DFT results

Formula	System	Method	Remark	Result
hydroxylated monoclinic ZrO2(-111), with 4.5 bridging OH per nm², carrying the product of Ru(dmbd)(CO)3 → Ru(dmbd)(CO)2* + CO	reaction Ru(dmbd)(CO)2* + H2 → Ru(dmbd)(CO)2(H2) (which leaves the surface), 1.33 nm² of surface per supercell	ωB97M-V//r2SCAN+rVV10	not checked against measurements	activation barrier from the adsorbed state 0.78 eV; TS energy relative to separated reactants 0.56 eV; energy of the adsorbed products relative to the separated reactants 0.03 eV; ΔE_r for non-interacting reactants going to non-interacting products 0.72 eV; energy of desorption of the volatile product 0.69 eV
clean Ru(0001)	reaction C3H4F3S* → C3H4F3* + S* at a full inhibitor layer of CF3C2H4SH (bound by CF3C2H4SH → C3H4SF3* + ½ H2; 5.7 per nm²), 1.57 nm² of surface per supercell	optB88-vdW//r2SCAN+rVV10	r2SCAN+rVV10 missed its lab check on layers' densities and losses	activation energy (E_act) 0.80 eV
disordered RuO2 layer on Ru(0001), with 3.8 OH per nm² (a model of ruthenium's native oxide)	reaction Ta(NMe2)5 → C10H29N5Ta* + H* (by C-H scission; Ta(NMe2)5 = pentakis(dimethylamido)tantalum), 1.57 nm² cell	r2SCAN+rVV10	this method missed its lab check on barriers; one patch of a glass that a learned potential made; other bonds change too	activation barrier from the adsorbed state 0.73 eV; TS energy relative to separated reactants -1.78 eV
amorphous MoO3 with 4.1 OH per nm² (a model of molybdenum's native oxide), carrying the product of Ru(dmbd)(CO)3 → Ru(dmbd)(CO)2* + CO	reaction Ru(dmbd)(CO)2* + H2 → RuH(CO)2(dmbd·H)*, 1.46 nm² of surface per supercell	rev-vdW-DF2//r2SCAN+rVV10	not checked against measurements; from a constrained structure, not a true saddle; its electronic state is in doubt; one patch of a glass that a learned potential made; the precursor's own reaction is doubtful	activation barrier from the adsorbed state 0.67 eV; TS energy relative to separated reactants 0.83 eV
Co(0001) with 1 ML of H in fcc hollow sites	reaction MoCl5 → MoCl4* + Cl*, 0.84 nm² of surface per supercell	rev-vdW-DF2//r2SCAN+rVV10	r2SCAN+rVV10 missed its lab check on barriers; a structure isn't fully relaxed; the adsorbed molecule has a nearly broken bond; the saddle may be that of another motion	activation barrier from the adsorbed state 0.59 eV
amorphous HfO2 with 6.7×10¹⁴ OH/cm²	reaction C2H3O2* + H2O → AcOH + OH* at a full inhibitor layer of acetic acid (bound by AcOH + OH* → C2H3O2* + H2O; 6.7 per nm²), 1.19 nm² of surface per supercell	rev-vdW-DF2//r2SCAN+rVV10	r2SCAN+rVV10 missed its lab check on layers' densities and losses; a lower path may exist; an unconfirmed saddle; one patch of a glass that a learned potential made; the top comes before the co-reactant splits	activation barrier from the adsorbed state 1.16 eV; TS energy relative to separated reactants 0.60 eV
hydroxylated rutile SnO2 (110) slab with 4.7 terminal OH/nm² and 4.7 bridging OH/nm²	reaction O-H* + MoO2Cl2 → O-MoOCl2(OH)*, 1.29 nm² of surface per supercell	optB88-vdW//r2SCAN+rVV10	r2SCAN+rVV10 missed its lab check on barriers; a lower path may exist; other bonds change too; sensitive to the slab's thickness	activation barrier from the adsorbed state 0.47 eV; TS energy relative to separated reactants -0.40 eV
amorphous Al2O3 with 7.2×10¹⁴ OH/cm²	reaction SiPh(OMe)3 → SiPh(OMe)2* + OMe* (with one of the surface's OH pulled off it and onto the Si, so that the unit has no bond to the surface; SiPh(OMe)3 = trimethoxy(phenyl)silane), 2.22 nm² of surface per supercell	rev-vdW-DF2//r2SCAN+rVV10	r2SCAN+rVV10 missed its lab check on barriers; a higher saddle may lie on the way; one patch of a glass that a learned potential made; the slab has a lower form	activation barrier from the adsorbed state 1.08 eV; TS energy relative to separated reactants -0.40 eV
pristine TiN(100)	reaction C2H5S* → C2H4 + S* + H* at a full inhibitor layer of diethyl sulfide (bound by Et2S → C2H5S* + C2H5*; 2.2 per nm²), 1.78 nm² of surface per supercell	rev-vdW-DF2//r2SCAN+rVV10	r2SCAN+rVV10 missed its lab check on layers' densities and losses	activation energy (E_act) 1.89 eV; energy change of reaction, with the products still adsorbed 1.50 eV; reaction energy to the separated products 1.86 eV; energy of desorption of the volatile product 0.36 eV
clean Mo(110)	reaction MoCp2H2 → MoH(C5H5)2* + H* (MoCp2H2 = bis(cyclopentadienyl)dihydridomolybdenum) at a full inhibitor layer of acetic acid (bound by AcOH → C2H3O* + O* + ½ H2; 3.9 per nm²), 1.54 nm² of surface per supercell	r2SCAN+rVV10	not checked against measurements; a higher saddle may lie on the way; a spectator ligand has slipped on or left its metal	activation barrier from the adsorbed state 0.77 eV
amorphous Ta2O5 with 4.7 OH per nm², carrying the product of O-H* + Mo(NtBu)2(NMe2)2 → O-Mo(NtBu)2(NMe2)* + HNMe2	reaction Mo(NtBu)2(NMe2)* + H2 → MoH(NtBu)2* + HNMe2, 1.27 nm² cell	rev-vdW-DF2//r2SCAN+rVV10	not checked against measurements; one patch of a glass that a learned potential made; the reference surface relaxed to a lower form; the slab has a lower form	activation barrier from the adsorbed state 1.13 eV; TS energy relative to separated reactants 1.07 eV; energy of the adsorbed products relative to the separated reactants -0.32 eV; ΔE_r for non-interacting reactants going to non-interacting products 0.85 eV; energy of desorption of the volatile product 1.18 eV
bare Cu(111)	reaction C4H9S* + H2O → Et2S + OH* at a full inhibitor layer of diethyl sulfide (bound by Et2S → C4H9S* + ½ H2; 2.7 per nm²), 1.48 nm² cell	RPBE//r2SCAN+rVV10	r2SCAN+rVV10 missed its lab check on layers' densities and losses	activation barrier from the adsorbed state 0.73 eV; TS energy relative to separated reactants 0.75 eV; energy of the adsorbed products relative to the separated reactants -0.41 eV; ΔE_r for non-interacting reactants going to non-interacting products -1.09 eV; energy of desorption of the volatile product -0.67 eV